First-principles data

* amorphous Si4O5N2, reaction Si-N + HBr → Si-Br + H-N of one molecule with one Si-N bond, at one 1.73 Å bond picked as typical, with the attacked Si bonded to 2 O and 2 N, and the leaving N to 3 Si at angles of 123° and 125° to the bond, at the transition state: r²SCAN+rVV10 (remark: a learned potential made the glass; the attacked bond doesn't fully break) distance of the departing nitrogen atom from the attacked silicon atom 1.88 Å, Si···Br separation of the attacked centre and the guest molecule's Br 2.81 Å, Br–H distance (Br from the molecule, H the transferred atom) 1.70 Å, distance of the transferred hydrogen atom from the leaving nitrogen atom 1.21 Å
* amorphous SiOCN with 11% H (modelled as Si40O40N18C10H14), reaction Si-N + CH3OH → Si-OCH3 + H-N of one molecule with one Si-N bond, at one 1.72 Å bond picked as typical, with the attacked Si bonded to 2 O and 2 N, and the leaving N to 3 Si at angles of 122° and 127° to the bond, in the product: r²SCAN+rVV10 (remark: the glass is a bond-switching model; other bonds change too; the attacked bond doesn't fully break) distance of the departing nitrogen atom from the attacked silicon atom 1.89 Å, Si···O separation of the attacked centre and the guest molecule's O 1.75 Å, O–H distance (O from the molecule, H the transferred atom) 3.46 Å, distance of the transferred hydrogen atom from the leaving nitrogen atom 1.04 Å